DFT results

With WC, we obtain for the magnesium gallium selenide MgGa2Se4 [P-42m] (remark: doubtful) a hole mass (harmonic mean over directions) of 0.815 m_e.

With LMBJ, we obtain for CsKBa2Sb2 [P-3m1] (1 + 1 superlattice) a hole mass (harmonic mean over directions) of 0.235 m_e.

Calculations on the lanthanum lutetium vanadium oxide LaLuV2O8 [I-4m2] ((1,1) superlattice) with r²SCAN (remark: doubtful) yield a hole mass (harmonic mean over directions) of 1.642 m_e.

Calculations on CsRbAgCuTe2 [P-6m2] (2 + 2 superlattice) with TASK yield a hole mass (harmonic mean over directions) of 0.248 m_e.

Calculations on ordered Sr0.5Ca0.5O [R-3m] ((1,1) superlattice) with PBEsol yield a hole mass (harmonic mean over directions) of 0.809 m_e, a shear modulus (Hill average) of 66.86 GPa, a Young's modulus (Hill average) of 164.9 GPa, a Poisson's ratio (Hill average) of 0.233, a longitudinal speed of sound in a polycrystal of 6.644 km/s and a transverse speed of sound in a polycrystal of 3.920 km/s.

Calculations on Ba2HFI2 [P21/m] (2 + 2 superlattice) with GLLB-SC (remark: doubtful) yield a hole mass (harmonic mean over directions) of 1.622 m_e.

With PBEsol, we obtain for the sodium strontium antimonide NaSrSb [F-43m] (remark: doubtful) a hole mass (harmonic mean over directions) of 3.435 m_e.

Calculations on MgCdZnHgSe4 [Pmm2] ((1,1) superlattice) with HSE06 yield a hole mass (harmonic mean over directions) of 0.328 m_e.

Calculations on the nickel platinum oxide NiPtO4 [P-3m1] ((1,1) superlattice) with r²SCAN+rVV10 yield a hole mass (harmonic mean over directions) of 2.395 m_e.

Calculations on SnPbBiSbO4Cl2 [Amm2] ((1,1) superlattice) with LDA (remark: doubtful) yield a hole mass (harmonic mean over directions) of 1.666 m_e.

Calculations on the Ti-Fe-Ir-Al compound TiFeIrAl [F-43m] with rMS-RPBEl yield a hole mass (harmonic mean over directions) of 0.381 m_e.

With r²SCAN, we obtain for the rubidium scandium selenide RbScSe2 [R3m] a hole mass (harmonic mean over directions) of 0.504 m_e.

With r²SCAN, we obtain for delafossite AgGaO2 [R-3m] (remark: doubtful) a hole mass (harmonic mean over directions) of 0.710 m_e.

Calculations on wurtzite MgS [P63mc] with HSE06 yield a hole mass (harmonic mean over directions) of 0.704 m_e, a shear modulus (Hill average) of 20.83 GPa, a Young's modulus (Hill average) of 55.95 GPa, an elastic constant C11 of 90.16 GPa, an elastic constant C12 of 49.45 GPa and an elastic constant C13 of 42.57 GPa.

Calculations on cubic CaGeO3 perovskite [Pm-3m] with HLE17 (remark: doubtful) yield a hole mass (harmonic mean over directions) of 1.094 m_e.

Calculations on β-cristobalite SiO2 [I-42d] with LAK yield a hole mass (harmonic mean over directions) of 2.681 m_e.